First-principles data

[r²SCAN] Zr2ZnAl [P4/mmm]: ΔHf = -0.39 eV/atom